Calculated properties

Within PBEsol, cubic AlCuIrZr (110) (F4̄3m) (4.4 Å film) is found to have a WF of 3.85 eV.
tetragonal SnCu₈ (100) (I4/mmm) (7.8 Å film) was studied in PBEsol, where its WF equals 4.56 eV.